Calculated properties

Within r2SCAN molecular dynamics, one impact of a neutral 25 eV Ar atom on bare (-111)-oriented monoclinic HfO₂ surface (polar angle 55° from the surface normal, flight line 1.80 Å from Hf 1.2 Å down from the top and 1.58 Å from O 0.4 Å down from the top, slab temperature 0 K, depth = distance below the highest host atom, negative if above) (remark: one trajectory, not a mean) is found to have a nearest-neighbor distance dNN of the projectile at 1.2 fs of 3.40 angstrom, a nearest-neighbor distance dNN of the projectile at 7.1 fs of 3.16 angstrom, a nearest-neighbor distance dNN of the projectile at 13 fs of 3.06 angstrom, a nearest-neighbor distance dNN of the projectile at 18.9 fs of 3.08 angstrom, a nearest-neighbor distance dNN of the projectile at 24.8 fs of 2.65 angstrom and a nearest-neighbor distance dNN of the projectile at 30.8 fs of 2.27 angstrom.
Within RPBE at r2SCAN's lattice, Li on Al's site next to Si on Al's site in wurtzite AlN (P63mc) (charge -1, C1 symmetry, local vibrational mode: the only one, mainly a stretch of N-Si) (remark: may lie within the host's longitudinal optical band) is found to have a harmonic wavenumber of 918 1/cm.
An O atom (bonded to 2 In, 1 Ga and 1 Zn; 2.95 Å from the defect) at an O vacancy with one H 2.7 Å away (charge -1; as H on metal; the missing O was bonded to 1 Ga and 2 Zn; the metals nearest to the vacant site are Ga at 1.4 Å, Zn at 1.8 Å, Ga at 2.9 Å, Zn at 3.4 Å and Ga at 3.7 Å) in a-InGaZnO₄ at a low density of 5.53 g/cm³ was studied in DFT-r2SCAN (remark: not checked against measurements; a learned potential made the glass; metals trap two of the electrons, and in HSE06 such forms are almost never as stable as charge +1; without the cell's charged background, about 0.2 eV higher per unit of positive charge; with the core hole its sign may differ), where its initial-state O 1s core-level binding energy shift relative to the O average in the defect-free film equals 0.13 eV and its initial-state O 1s core-level binding energy shift relative to the same atom in the defect-free structure equals -0.09 eV.
the reaction Zn(C2H5)2(g) + 1/2 [RhCl(CO)2]2(g) → Rh(s) + Zn(C2H5)Cl(g) + 1/2 C2H4(g) + 1/2 C2H6(g) + 2 CO(g) was studied in ωB97M(2) with measured sublimation enthalpies (remark: the same calculation in ωB97M-V missed its lab check), where its ΔHr at 298 K equals 0.18 eV.
A C atom (in C4H9O2Sb; bonded to 3 H and C; one of 2 alike) of the adsorbed product of the step O-Sb(OEt)2* + H → O-Sb(OEt)(OCHMe)* + H2 (earlier: Sb(OEt)3 binds at O-H and loses OEt as EtOH) on α-cristobalite SiO₂(101) surface with 4.9 single silanol groups per nm² (adsorption density 0.61 nm⁻²) was studied in r2SCAN on r2SCAN+rVV10 geometries (remark: the product may have lower forms; less sure, as electrons probably drifted into a level that the hole pulls down), where its Bader charge on core-ionised C, counting the hole's positive charge equals -1.12 e and its increase in the adsorbate's Bader electron population with the core hole (an overestimate of the charge transfer) equals 0.06.
Within r2SCAN+rVV10, a Si atom (bonded to 3 H and N) of intact adsorbed SiH3(NMe2) on (2×2)-O_fcc/Ir(111) at θ_O = 0.25 (adsorption density 0.98 nm⁻²) (remark: at best metastable, as a reacted form is lower) is found to have a min. Si-H bond distance of 1.47 angstrom, a max. Si-H bond distance of 1.49 angstrom, a bond length d(Si-N) of 1.82 angstrom and a vertical offset Δz from the highest non-H atom of the pre-adsorption surface of 2.0 angstrom.
A C atom (bonded to 2 H and 2 C; one of 2 alike) of intact adsorbed (1,3-cyclohexadiene)(methylcyclopentadienyl)iridium on adsorbate-free Cu (111) facet (adsorption density 0.67 nm⁻²) was studied in r2SCAN ΔSCF on r2SCAN+rVV10 geometries (remark: its lab check passed, but had no case like this; partly dissociated, with a bond stretched by over 18%; a charge-transfer final state, so the main line may lie higher), where its EB(C 1s) (EF = 0, calibrated to one experimental line) equals 285.08 eV.
Within HSE06 on r2SCAN+rVV10 geometries, NbOI₂-type NbOFCl monolayer, Cl/F bridge-ordered, metals dimerized across Cl (polar input structure, geometry optimized) (remark: not checked against measurements; another form is lower than the polar one) is found to have a valence band maximum relative to the vacuum above (at X) of -6.488 eV and a conduction band minimum at Y relative to the top vacuum level of -4.748 eV.